First-principles data

GaSb (space group F-43m), primary knock-on gallium atom, 7.57 eV transferred to an atom coordinated to 4 Sb, single event, 144 atoms per cell, 0 K, initial momentum along [0.27 -0.77 1], 48° off the direction to a bonded atom, Ga lying 4.2 Å downrange at a lateral offset of 1.1 Å / r2SCAN molecular dynamics / PKA displacement magnitude Δr(t = 5.19 fs) 0.24 Å / PKA displacement magnitude Δr(t = 7.68 fs) 0.35 Å / PKA displacement magnitude Δr(t = 12.78 fs) 0.57 Å / PKA displacement magnitude Δr(t = 18.13 fs) 0.79 Å / PKA displacement magnitude Δr(t = 26.81 fs) 1.12 Å / PKA displacement magnitude Δr(t = 39.38 fs) 1.55 Å
ordered In0.5Ga0.5As, primary knock-on arsenic atom, CuAu-type ordered zinc blende, 2 Ga + 2 In nearest neighbours, 144-atom supercell, 0 K, PKA ≈3° from [1-1-1] and 66° from the nearest bond, impact parameter 2.3 Å to the As atom 3.7 Å ahead along the path, single trajectory at E_PKA = 10.9 eV / r2SCAN molecular dynamics / PKA displacement magnitude Δr(t = 61.61 fs) 2.71 Å / PKA displacement magnitude Δr(t = 94.03 fs) 3.47 Å / PKA displacement magnitude Δr(t = 135.67 fs) 4.08 Å / PKA displacement magnitude Δr(t = 203.17 fs) 4.54 Å / PKA displacement magnitude Δr(t = 300.67 fs) 5.20 Å / PKA displacement magnitude Δr(t = 450.67 fs) 5.98 Å
Sb2Te3, primary knock-on tellurium atom, tetradymite structure, site with 6 Sb neighbours, 140 atoms, T = 0 K, r2SCAN+rVV10 lattice, knock-on along [0.61 -1 0.39 -0.08] at 37° to the closest bond direction, path passing 1.6 Å from the Te atom 4.0 Å ahead, one run, E_PKA = 20.6 eV / r2SCAN molecular dynamics / PKA displacement magnitude Δr(t = 78.21 fs) 3.16 Å / PKA displacement magnitude Δr(t = 117.59 fs) 3.55 Å / PKA displacement magnitude Δr(t = 179.64 fs) 3.68 Å / PKA displacement magnitude Δr(t = 262.14 fs) 3.98 Å / PKA displacement magnitude Δr(t = 397.14 fs) 4.01 Å / PKA displacement magnitude Δr(t = 592.14 fs) 3.17 Å
WSe2, primary knock-on tungsten atom, 2H stacking, CN = 6 (Se), 150-atom cell, 0 K, cell parameters from r2SCAN+rVV10, launched about 3° from a bond line but away from the bonded atom, 42° off the nearest bond, 47° to c, miss distance 1.4 Å from the Se atom 3.9 Å in front, one MD trajectory, 24.8 eV PKA / r2SCAN molecular dynamics / PKA displacement magnitude Δr(t = 9.71 fs) 0.49 Å / PKA displacement magnitude Δr(t = 14.47 fs) 0.71 Å / PKA displacement magnitude Δr(t = 19.65 fs) 0.93 Å / PKA displacement magnitude Δr(t = 28.6 fs) 1.25 Å / PKA displacement magnitude Δr(t = 42.31 fs) 1.67 Å / PKA displacement magnitude Δr(t = 64.35 fs) 2.21 Å
AlAs (space group F-43m), primary knock-on arsenic atom, E_PKA = 14.3 eV, single run, coordination 4 Al, 144-atom box, 0 K, recoil angle ≈3° to [111] and 68° to a PKA-to-neighbor bond vector, impact parameter b = 2.1 Å for Al 4.2 Å ahead / r2SCAN molecular dynamics / PKA displacement magnitude Δr(t = 6.73 fs) 0.41 Å / PKA displacement magnitude Δr(t = 8.63 fs) 0.52 Å / PKA displacement magnitude Δr(t = 12.48 fs) 0.74 Å / PKA displacement magnitude Δr(t = 18.46 fs) 1.08 Å / PKA displacement magnitude Δr(t = 26.83 fs) 1.52 Å / PKA displacement magnitude Δr(t = 41.07 fs) 2.19 Å
GaN (space group P63mc), primary knock-on nitrogen atom, wurtzite phase, primary knock-on atom with 4 Ga nearest neighbors, 192-atom simulation cell, T = 0 K, initial velocity along [0.11 0.08 -0.19 -1], 10° from the vector to a nearest neighbor, aimed 0.3 Å wide of the Ga atom 1.9 Å ahead, one 32.6 eV recoil event / r2SCAN molecular dynamics / PKA displacement magnitude Δr(t = 26.51 fs) 1.70 Å / PKA displacement magnitude Δr(t = 39.06 fs) 2.56 Å / PKA displacement magnitude Δr(t = 59.01 fs) 3.39 Å / PKA displacement magnitude Δr(t = 88.12 fs) 4.15 Å / PKA displacement magnitude Δr(t = 129.72 fs) 3.95 Å / PKA displacement magnitude Δr(t = 196.61 fs) 3.84 Å